Computed values

Task: estimate the rev-vdW-DF2 result for the Si-terminated TiSi(210) slab (bulk axes b < c < a) with adsorbed cyclic CH(Si)CHCHCHCH.
Answer: net Bader charge of the adsorbate -0.46 e, adsorbate-induced work function change, one adsorbate per 0.97 nm² -0.48 eV and highest harmonic vibrational frequency of the adsorbate 3139 cm-1

Q: What does rev-vdW-DF2 give for NH3(ads) → NH2(ads) + H(ads) on Mo(110) at a (CH3)3CN precoverage of 1.7 nm⁻² (periodic surface cell of 1.75 square nanometres)?
A: The d(N–H) at the transition state for the bond being cleaved is 1.33 Å, the transition-state imaginary-mode wavenumber with immobile slab atoms, sign dropped is 1292 cm-1, the total net Bader charge of the adsorbed species in the TS geometry is -0.33 e and the ZPE difference between transition state and initial state is -0.18 eV.

Q: What does transition-state theory on rev-vdW-DF2//r2SCAN+rVV10 give for the etch step (*N)2HfF2 + H2O(g) → (*N)HfF2(OH) + *NH (H2O breaking the Hf-N back bond; once the site has reacted with 1 HF; Hf in place of the reacting Si atom; the site also has a dative bond to *NH; the site also has a dative bond to *NH2) on (0001)-oriented β-Si3N4 covered by NH2 and NH species at respective areal densities of 6.0 and 6.0 per nm² (lateral cell size: 1.50 nm²) (remark: r2SCAN+rVV10 missed its lab check on barriers; a higher saddle may lie on the way)?
A: The log10 of the reaction rate per free site in s⁻¹ from the gas phase at 1 Torr and 25 °C is -9.9, the log10 of the reaction rate per free site in s⁻¹ from the gas phase at 1 Torr and 250 °C is -5.0, the log10 of the reaction rate per free site in s⁻¹ from the gas phase at 1 Torr and 600 °C is -2.3, the log₁₀[k(25 °C)/s⁻¹] for reaction from the adsorbed complex is -8.3, the log₁₀[k(250 °C)/s⁻¹] for reaction from the adsorbed complex is 0.2 and the log₁₀[k(600 °C)/s⁻¹] for reaction from the adsorbed complex is 4.7.

Task: estimate the HSE06 ΔSCF on r2SCAN+rVV10 geometries result for a C atom (in C12H33HfN4; bonded to 2 H, N and C; C-N 1.45 Å, C-C 1.53 Å; one of 3 alike) of reacted Hf(NEtMe)4 (turned into C12H33HfN4 (with H from the slab, on O)) on OH- and H-passivated Si(100)-2×1 (one of each per dimer, OH lining one side of the row and H the other) (coverage 0.42 × 10¹⁴ cm⁻²) (remark: its lab check passed, but had no case like this; other products may be lower).
Answer: C 1s BE (vs. E_vac of the adsorbate-free surface, one-point calibration to experiment) 290.30 eV